[DFT-r2SCAN] tetragonal Cs₃CaH₅ (P4/mmm, no. 123): density = 3.21 g/cm³, energy above competing phases = 0 meV/atom, cohesive energy = 2.16 eV/atom
[r2SCAN+rVV10] BiCuOSe (P4/nmm): net magnetic moment = 0.00 μB per atom
[DFT-PBE] tetragonal VMo (P4/nmm, no. 129), (101) surface plane: surface energy = 2.89 J/m²
[DFT-r2SCAN] TlLaI (R-3m): net magnetic moment = 0.00 μB per atom
[r2SCAN+rVV10] orthorhombic GaTi₂VO₈ (Cmcm, no. 63): net magnetic moment = 0.00 μB per atom
[r2SCAN+rVV10] orthorhombic Ag₂SiSe₃ (Cmc2₁, no. 36): volume = 24.2 Å³ per atom
[DFT-r2SCAN] orthorhombic cesium zirconate (Cmc2₁, no. 36): density = 4.29 g/cm³, energy above competing phases = 77 meV/atom, cohesive energy = 5.19 eV/atom [experimental value: Cs2ZrO3 (orthorhombic, Cmcm): density = 5.2 g/cm³ (theoretical (X-ray) density)]
[r2SCAN+rVV10] monoclinic NiPdO₄ (P2/c, no. 13): density = 6.07 g/cm³, cohesive energy = 4.13 eV/atom
[r2SCAN+rVV10] orthorhombic K₃NbS₄ (Pnma, no. 62), P on the S site: room-temperature width of the acceptor's emission band = 0.39 eV
[DFT-r2SCAN] ferroelectric sodium nitrite: density = 2.21 g/cm³, energy above competing phases = 29 meV/atom, cohesive energy = 3.82 eV/atom [experimental value: density = 2.168 g/cm³ (given as specific gravity)]
[PBE] NbC on GaN with an interlayer of ten aluminum nitride planes followed by one gallium nitride plane (strain −0.2%, indium in plane no. 4 of the channel) (remark: planes in order from the GaN): sheet density = 15.7 10¹²/cm², mean barrier height = 2.10 eV, least buckling of a nitride plane = 0.58 Å, depth of the electron gas = 8.00 Å, subband splitting = 1.01 eV
[vdW-DF-cx] NbSe3 (P21/m): formation energy = -0.70 eV per atom